Calculated properties

When Al-site Ga complexed with O-site N in α-alumina (charge +2, spin 1/2, about C1 symmetry, nucleus: O with 1 N at 1.44 Å and 3 Al at 1.87 to 2.15 Å, 1.44 Å from the atom with the most spin) is calculated with DFT-HSE06, the local p-channel spin population (PAW-sphere projection) is 0.044 electrons. We ran DFT-r2SCAN on an In atom (bonded to 5 O; 3.96 Å from the defect) at interstitial H (charge -1; as H on metal; nearest metals Zn at 1.6 Å, Zn at 1.8 Å, Zn at 2.9 Å, In at 2.9 Å and In at 3.1 Å) in amorphous indium-zinc oxide (2:1 In:Zn) (remark: not checked against measurements; a learned potential made the glass; usually not the lowest form at this charge; without the cell's charged background, about 0.2 eV higher per unit of positive charge; with the core hole its sign may differ) and found that its initial-state In 1s core-level binding energy shift relative to the In average in the defect-free film is 0.39 eV and its ΔE_B(In 1s, initial state) with respect to the same site in the defect-free cell is -0.06 eV.